HSE06+D3(BJ) predicts that ZrPtS3Se in Cm (cell parameters taken from ZrSnS3Se) has a calculated E_gap of 1.1 eV. PBEsol predicts that CsKTeF6 in P312 has a calculated E_gap of 4.2 eV.